Simulation summary

Q: What does DD-PBE0 on HSE06 geometries give for Cr_{Al} in wurtzite AlN (P63mc, #186) (charge +1, spin 1, about C3v symmetry, nucleus: Al with 4 N at 1.88 to 1.93 Å, 3.11 Å from the atom with the most spin, mean of 3 alike)?
A: The aluminum-27 nuclear quadrupole coupling eQV_zz/h is 3.64 MHz and the Voronoi atomic spin population ρ is 0.005 electrons.

Task: estimate the r2SCAN on HSE06 geometries result for the Hf_{Al}-Hf_{Al} associate in sapphire (Al2O3) (charge -1, spin 1/2, about Ci symmetry, nucleus: Al with 6 O at 1.85 to 1.99 Å, 3.57 Å from the atom with the most spin, mean of 2 alike).
Answer: aluminum-27 nuclear quadrupole coupling eQV_zz/h -3.96 MHz and Voronoi atomic spin population ρ 0.002 electrons